According to DFT-r2SCAN, MgSrSF₂ (P4mm, tetragonal) has a largest Pockels coefficient of 1.43 pm/V, a largest n3r of 8.10 pm/V and a largest n3r over the permittivity along the field of 1.03 pm/V.
According to DFT-r2SCAN, SnY₂CaO₆ (R3, rhombohedral) has a largest Pockels coefficient of 1.12 pm/V, a largest n3r of 8.38 pm/V and a largest n3r over the permittivity along the field of 0.65 pm/V.
According to DFT-r2SCAN, Ga₂ZnSe₂S₂ (P1, triclinic) has a largest Pockels coefficient of 3.77 pm/V, a largest n3r of 56.9 pm/V and a largest n3r over the permittivity along the field of 6.23 pm/V.
According to DFT-r2SCAN, CsIO3 (Pmn21) has a largest Pockels coefficient of 4.20 pm/V, a largest n3r of 23.6 pm/V and a largest n3r over the permittivity along the field of 3.71 pm/V.